Simulation summary

## CdPtSc (I4mm)
PET-OMat-S (machine-learned potential) results
elastic constant C44: 53.21 GPa
Hill-averaged Poisson ratio: 0.316

## AgNPdSr2 (P4/mmm)
LDA results
cell volume per atom: 21.1 Å^3/atom